r²SCAN on r²SCAN+rVV10 geometries run on 2H-MoS2 (P63/mmc) substitutionally doped with iron to 7.7×10²⁰ cm⁻³ (4.17% of the molybdenum sites), bulk layered, fixed cell of the undoped crystal (r2SCAN+rVV10), periodic neutral dopants, C2v site, SOC excluded (remark: not checked against measurements; another form is close in energy, and other methods may prefer it) finished: dopant-induced shift ΔE of the lowest-lying sublevel of the majority-spin valence-band edge = -0.402 eV, majority-spin spectral weight of the lowest VBM sublevel = 21 %, change in energy with doping of the next-to-lowest level split from the top of the valence band, for majority spin = 0.039 eV, majority-spin spectral weight of the second-lowest level of the split valence band edge = 70 %